{"compound": "P dopant occupying Si site 1 in layer 3 of an amorphous Ti0.50(Si,Ge)0.50 contact to Si0.5Ge0.5 (2 Ge and 2 Si nearest neighbors, sample 1)", "method": "a tunnelling model on HSE06 + SOC", "log10(ρc [Ω·cm²])": -9.46}
{"compound": "In-doped a-Ti0.62Si0.38/Si contact sample 2 (dopant on Si site 3, layer 2, coordination: 1 Ti + 4 Si)", "method": "a tunnelling model on HSE06 + SOC", "log10(ρc [Ω·cm²])": -8.84}
{"compound": "substitutional Ga on Si site 3 (2 Ge and 2 Si neighbours) in plane 2 of the a-Ti0.50(Si,Ge)0.50/Si0.5Ge0.5 contact (wide sample 6)", "method": "a tunnelling model on HSE06 + SOC", "log10(ρc [Ω·cm²])": -9.15}
{"compound": "a-Ni0.50Si0.50/Si contact sample 3 with interstitial P in the film (site 2, neighbors: 1 Ni, 6 Si)", "method": "a tunnelling model on HSE06 + SOC", "log10(ρc [Ω·cm²])": -8.82}
{"compound": "silicon contacted by amorphous Ti0.50Si0.50 (sample 11) with Ga in place of Si at site 1 of plane 3 (4 neighboring Si atoms)", "method": "a tunnelling model on HSE06 + SOC", "log10(ρc [Ω·cm²])": -8.85}
{"compound": "Al-doped a-Ti0.62Si0.38/Si contact sample 2 (dopant on Si site 2, layer 1, coordination: 3 Ti + 4 Si)", "method": "a tunnelling model on HSE06 + SOC", "log10(ρc [Ω·cm²])": -8.76}
{"compound": "a-Ti0.50(Si,Ge)0.50/Si0.5Ge0.5 interface with As replacing Ge at site 8 of the amorphous film (6 Ti and 1 Ge neighbours, sample 9)", "method": "a tunnelling model on HSE06 + SOC", "log10(ρc [Ω·cm²])": -8.90}
{"compound": "substitutional B at Ge site 5, coordinated by 2 Ti, 2 Ge and 2 Si, on the film side of the a-Ti0.50(Si,Ge)0.50/Si0.5Ge0.5 interface (wide sample 9)", "method": "a tunnelling model on HSE06 + SOC", "log10(ρc [Ω·cm²])": -8.95}
{"compound": "P_Si at the a-Ti0.50Si0.50/Si contact (plane 5, site 8, 4 Si neighbours, wide sample 1)", "method": "a tunnelling model on HSE06 + SOC", "log10(ρc [Ω·cm²])": -9.48}
{"compound": "B-doped a-Ti0.50Si0.50/Si contact sample 16 (dopant on Si site 2, layer 2, coordination: 1 Ti + 3 Si)", "method": "a tunnelling model on HSE06 + SOC", "log10(ρc [Ω·cm²])": -8.92}
{"compound": "S_Si at the a-Ti0.50Si0.50/Si contact (plane 4, site 6, 4 Si neighbours, wide sample 8)", "method": "a tunnelling model on r2SCAN (VASP, relaxed)", "log10(ρc [Ω·cm²])": -9.40}
{"compound": "S_Ge at the a-Ti0.62(Si,Ge)0.38/Si0.5Ge0.5 interface (layer 3, site 3, neighbors: 1 Ti + 1 Ge + 2 Si, sample 3)", "method": "a tunnelling model on HSE06 + SOC", "log10(ρc [Ω·cm²])": -9.27}
{"compound": "silicon contacted by amorphous Mo0.33Si0.67 (sample 2) with Sn in place of Si at site 1 of plane 4 (4 neighboring Si atoms)", "method": "a tunnelling model on HSE06 + SOC", "log10(ρc [Ω·cm²])": -9.11}
{"compound": "a-Ti0.50Ge0.50/Ge contact sample 2 with interstitial B in the film (site 1, neighbors: 3 Ti, 5 Ge)", "method": "a tunnelling model on r2SCAN (VASP, relaxed)", "log10(ρc [Ω·cm²])": -9.15}
{"compound": "As-doped a-Ti0.50Si0.50/Si contact sample 26 (dopant on Si site 2, layer 2, coordination: 1 Ti + 4 Si)", "method": "a tunnelling model on HSE06 + SOC", "log10(ρc [Ω·cm²])": -9.34}
{"compound": "wide model 6 of the a-Ti0.50(Si,Ge)0.50/Si0.5Ge0.5 interface with Sb_Ge in plane 4 (site 6, first shell of 2 Ge and 2 Si)", "method": "a tunnelling model on r2SCAN (VASP, relaxed)", "log10(ρc [Ω·cm²])": -9.27}
{"compound": "Sn substituting for Ge in an amorphous Ni0.50(Si,Ge)0.50 contact film on Si0.5Ge0.5 (sample 2, site 1, 4 Ni and 2 Si neighbors)", "method": "a tunnelling model on HSE06 + SOC", "log10(ρc [Ω·cm²])": -8.61}